optB88-vdW//rev-vdW-DF2 predicts that H loss from SiH3CH3* to give SiH2CH3* and H* on the Si-terminated (112) facet of tetragonal-phase WSi2 already carrying 8.0 Cl adatoms per nm² (1.24 nm² cell) (remark: the same calculation in rev-vdW-DF2 missed its lab check on clean surfaces' barriers; the surface itself rearranges; the layer rearranges into a higher form than its reference, and a lower one may exist; the layer rearranges into a lower form than its reference; the layer has a lower arrangement that the search missed; counts from the reactant's rearranged layer; the top may be too high, as its layer is in a higher form than the reactant's; may include a further rebuilding of the surface) has a reverse activation barrier from the separately adsorbed products of 1.67 eV. rev-vdW-DF2 gives the reaction Si2H6* → 2 SiH3* on Si-terminated Mo3Si(110) precovered with 3.7 N(CH3)2 per nm² (1.35 nm² cell) (remark: this method missed its lab check on clean surfaces' barriers; the layer rearranges into a higher form than its reference, and a lower one may exist; the search may have missed a lower arrangement of the layer) a reverse activation barrier from the separately adsorbed products of 0.14 eV and an energy of the transition state relative to the gas-phase reactant of -1.19 eV. RPBE//rev-vdW-DF2 gives *CH3OH → *CH2OH + *H on CO*-precovered Ir(111), 7.8 CO* nm⁻² (1.03 nm² cell) (remark: the layer rearranges into a higher form than its reference, and a lower one may exist) a reverse activation barrier from the separately adsorbed products of 0.94 eV, an energy of the transition state relative to the gas-phase reactant of 1.89 eV and an energy of the transition state less that on the clean surface, both relative to the gas of 1.19 eV. RPBE//rev-vdW-DF2 predicts that MoOCl4* → MoOCl3* + Cl* on Mo(110) already carrying 10.7 × 10¹⁴ O adatoms/cm² (1.12 nm² cell) (remark: the layer rearranges into a higher form than its reference, and a lower one may exist; an adsorbed state may be short-lived; it may split as it lands; a ligand has nearly left the adsorbed molecule; the layer has a lower arrangement that the search missed; the barrier may be far too high, as the path may not begin at the reactant's lowest pose; a lower path, on which other bonds change too, may exist) has a reverse activation barrier from the separately adsorbed products of 1.84 eV. rev-vdW-DF2 predicts that *CH3CH2I → *CH2CH2I + *H on CH2CHCH2*-precovered Rh(111), 3.0 CH2CHCH2* nm⁻² (1.01 nm² cell) (remark: this method missed its lab check on clean surfaces' barriers; the layer rearranges into a higher form than its reference, and a lower one may exist; an adsorbed state may be short-lived) has a reverse activation barrier from the separately adsorbed products of 0.72 eV. r2SCAN+rVV10//rev-vdW-DF2 gives the reaction HCOOH* → HCO* + OH* on Ru(10-15) precovered with 2.4 Me-amd per nm² (1.69 nm² cell, Me-amd: N,N'-dimethylacetamidinate) (remark: the same calculation in rev-vdW-DF2 missed its lab check on clean surfaces' barriers; an adsorbed state may be short-lived) a reverse activation barrier from the separately adsorbed products of 1.54 eV. RPBE//rev-vdW-DF2 gives the reaction Si3H8* → SiH3SiH2SiH2* + H* on Si-terminated IrSi(011) (axes b < a < c) precovered with 5.1 F per nm² (1.57 nm² cell) a reverse activation barrier from the separately adsorbed products of 1.55 eV. r2SCAN+rVV10//rev-vdW-DF2 gives the reaction SiH4* + F* → SiH3* + HF* on Si-terminated NbSi2(10-12) precovered with 16.3 F per nm² (1.53 nm² cell) (remark: the same calculation in rev-vdW-DF2 missed its lab check on clean surfaces' barriers; the surface itself rearranges; the layer rearranges into a higher form than its reference, and a lower one may exist; the layer has a lower arrangement that the search missed; may include a further rebuilding of the surface; only an estimate, as no saddle converged) a reverse activation barrier from the separately adsorbed products of 1.53 eV. optB88-vdW//rev-vdW-DF2 gives the reaction HF* → F* + H* on Al-terminated Al3Ti(110) precovered with 15.0 F per nm² (1.4 nm² cell) (remark: the same calculation in rev-vdW-DF2 missed its lab check on clean surfaces' barriers; the surface itself rearranges; the layer rearranges into a higher form than its reference, and a lower one may exist; an adsorbed state may be short-lived; the layer has a lower arrangement that the search missed; the barrier may be too high, as the path starts above the reactants' lowest state; counts from the reactant's rearranged layer; the top may be too high, as its layer is in a higher form than the reactant's; may include a further rebuilding of the surface; a lower path, on which other bonds change too, may exist; the saddle is mainly another motion than the bond's breaking) a reverse activation barrier from the separately adsorbed products of 3.30 eV. r2SCAN+rVV10//rev-vdW-DF2 predicts that the reaction SiH4* + Cl* → SiH3* + HCl* on Ru/Si-terminated CsCl-type RuSi(110) precovered with 7.2 Cl per nm² (0.97 nm² cell) (remark: the same calculation in rev-vdW-DF2 missed its lab check on clean surfaces' barriers; an adsorbed state may be short-lived; the surface itself rearranges; the layer rearranges into a higher form than its reference, and a lower one may exist) has a reverse activation barrier from the separately adsorbed products of 0.74 eV. optB88-vdW//rev-vdW-DF2 gives the elementary step Si3H8* → SiH3SiH2* + SiH3* on CoSi(100) (Co/Si termination) precovered with 3.4 CO per nm² (1.17 nm² cell) (remark: the same calculation in rev-vdW-DF2 missed its lab check on clean surfaces' barriers; the barrier may be too low, as DFT didn't follow the whole path) a reverse activation barrier from the separately adsorbed products of 1.84 eV, an energy of the transition state relative to the gas-phase reactant of -1.74 eV and an energy of the transition state less that on the clean surface, both relative to the gas of 1.04 eV. r2SCAN+rVV10//rev-vdW-DF2 predicts that the reaction of adsorbed Si3H8 with adsorbed chlorine to form adsorbed SiH3SiH2SiH2 and adsorbed HCl on Ni/Si-terminated NiSi(111) carrying 6.9 preadsorbed Cl atoms per nm² (1.16 nm² cell) (remark: the same calculation in rev-vdW-DF2 missed its lab check on clean surfaces' barriers; the surface itself rearranges) has a reverse activation barrier from the separately adsorbed products of 0.76 eV.